Formula  System  Method  Remark  Result
W (110), bare  (cyclopentadienyl)tris(dimethylamido)hafnium adsorbed on a full inhibitor layer of octylphosphonic acid (bound by OctPO3H2 → PC8H18O3* + ½ H2; 5.4 per nm²), less one molecule per cell,, 1.48 nm² periodic slab model  transition-state theory on r²SCAN+rVV10  not checked against measurements; the reference layer relaxed to a lower form; with estimated vibrations  log10 of the rate constant of molecular desorption in s⁻¹ (150 °C) 12.3
a-Si₃N₄ with 4.3 NH₂/nm² and 4.3 NH/nm²  bis(ethylcyclopentadienyl)ruthenium adsorbed on a full inhibitor layer of pivalic acid (bound by tBuCOOH + NH2* → C5H9O2* + NH3; 3.4 per nm²), 1.16 nm² periodic slab model  transition-state theory on r²SCAN+rVV10  not checked against measurements; one patch of a glass that a learned potential made; the slab has a lower form; with estimated vibrations  log10 of the rate constant of molecular desorption in s⁻¹ (150 °C) 12.0
Si(100)-(2×1), with one H on each dimer atom  bis(ethylcyclopentadienyl)ruthenium adsorbed on a full inhibitor layer of butylphosphonic acid (bound by BuPO3H2 + H* → PC4H10O3* + H2; 5.1 per nm²), 1.18 nm² cell  transition-state theory on optB88-vdW//r²SCAN+rVV10  not checked against measurements; with estimated vibrations  log10 of the rate constant of molecular desorption in s⁻¹ (150 °C) 9.6; log10 of the rate constant of molecular desorption in s⁻¹ (250 °C) 11.2; log10 of the rate constant of molecular desorption in s⁻¹ (350 °C) 12.3
amorphous SiO₂ with 4.1 OH/nm²  Mo(CO)6 adsorbed on a full inhibitor layer of bis(dimethylamino)dimethylsilane (bound by SiMe2(NMe2)2 + H* → SiC4H12N* + C2H7N; 2.1 per nm²), 1.45 nm² periodic slab model  transition-state theory on rev-vdW-DF2//r²SCAN+rVV10  not checked against measurements; one patch of a glass that a learned potential made; the slab has a lower form; with estimated vibrations  log10 of the rate constant of molecular desorption in s⁻¹ (150 °C) 12.3
amorphous HfO₂ with 6.7 OH/nm²  MoO2Cl2 adsorbed on a full inhibitor layer of trimethoxy(propyl)silane (bound by Si(nPr)(OMe)3 + H* → SiC5H13O2* + CH4O; 2.5 per nm²), 1.19 nm² periodic slab model  transition-state theory on optB88-vdW//r²SCAN+rVV10  not checked against measurements; one patch of a glass that a learned potential made; with estimated vibrations  log10 of the rate constant of molecular desorption in s⁻¹ (250 °C) 12.8
bare TiN(100)  bis(ethylbenzene)molybdenum adsorbed on a full inhibitor layer of ethanol (bound by EtOH → C2H5O* + ½ H2; 6.7 per nm²), 1.78 nm² cell  transition-state theory on r²SCAN+rVV10  not checked against measurements; its electronic state is in doubt; with estimated vibrations  log10 of the rate constant of molecular desorption in s⁻¹ (150 °C) 11.8
bare Cu(111)  tetrakis(dimethylamido)zirconium adsorbed on a full inhibitor layer of acetylacetone (enol) (bound by Hacac → C5H7O2* + ½ H2; 2.7 per nm²), less one molecule per cell,, 1.48 nm² cell  transition-state theory on optB88-vdW//r²SCAN+rVV10  not checked against measurements; the inhibitors move aside, over an unknown barrier; with estimated vibrations  log10 of the rate constant of molecular desorption in s⁻¹ (150 °C) 11.8
Mo (110), bare  bis(tert-butylimido)bis(dimethylamido)molybdenum adsorbed on a full inhibitor layer of butanal (bound by butanal → C4H7O* + ½ H2; 5.9 per nm²), 1.54 nm² periodic slab model  transition-state theory on r²SCAN+rVV10  not checked against measurements; with estimated vibrations  log10 of the rate constant of molecular desorption in s⁻¹ (150 °C) 12.7
amorphous Al₂O₃ with 7.2 OH/nm²  MoO2Cl2 adsorbed on a full inhibitor layer of dichlorodimethylsilane (bound by SiMe2Cl2 + H* → SiC2H6Cl* + HCl; 3.6 per nm²), less one molecule per cell,, 1.11 nm² periodic slab model  transition-state theory on rev-vdW-DF2//r²SCAN+rVV10  not checked against measurements; one patch of a glass that a learned potential made; the slab has a lower form; with estimated vibrations  log10 of the rate constant of molecular desorption in s⁻¹ (250 °C) 12.6
Ru (0001), bare  tetrakis(tert-butoxo)hafnium adsorbed on a full inhibitor layer of acetic acid (bound by AcOH → C2H3O2* + ½ H2; 7.6 per nm²), 1.57 nm² periodic slab model  transition-state theory on optB88-vdW//r²SCAN+rVV10  not checked against measurements; with estimated vibrations  log10 of the rate constant of molecular desorption in s⁻¹ (150 °C) 10.1; log10 of the rate constant of molecular desorption in s⁻¹ (250 °C) 12.1
Cu native-oxide surrogate, Cu₂O(100) with 5.6 bridging OH per square nanometer  bis(ethylcyclopentadienyl)ruthenium adsorbed on a full inhibitor layer of acetylacetone (enol) (bound by Hacac + OH* → C5H7O2* + H2O; 2.8 per nm²), 1.43 nm² periodic slab model  transition-state theory on optB88-vdW//r²SCAN+rVV10  not checked against measurements; with estimated vibrations  log10 of the rate constant of molecular desorption in s⁻¹ (150 °C) 9.7; log10 of the rate constant of molecular desorption in s⁻¹ (250 °C) 11.3; log10 of the rate constant of molecular desorption in s⁻¹ (350 °C) 12.4
AlN(0001) with every outermost Al atom capped, 75% by NH₂ and 25% by NH₃  MoO2Cl2 adsorbed, 1.00 nm² periodic slab model  transition-state theory on rev-vdW-DF2//r²SCAN+rVV10  not checked against measurements; includes a surface proton's move; the polar slab has an unscreened field  log10 of the rate constant of molecular desorption in s⁻¹ (150 °C) 12.6
bare Co(0001)  tetrakis(dimethylamido)hafnium adsorbed on a full inhibitor layer of acetic acid (bound by AcOH → C2H3O2* + ½ H2; 6.8 per nm²), 1.47 nm² cell  transition-state theory on optB88-vdW//r²SCAN+rVV10  not checked against measurements; with estimated vibrations  log10 of the rate constant of molecular desorption in s⁻¹ (150 °C) 10.7; log10 of the rate constant of molecular desorption in s⁻¹ (250 °C) 12.3
fully OH-covered 4H-SiC(0001) with one OH on each top Si site  butanethiol adsorbed, 0.98 nm² periodic slab model  transition-state theory on HSE06-D3(BJ)//r²SCAN+rVV10  not checked against measurements; on the hexagonally stacked one of this polytype's two terraces  log10 of the rate constant of molecular desorption in s⁻¹ (150 °C) 12.0; log10 of the rate constant of molecular desorption in s⁻¹ (250 °C) 13.0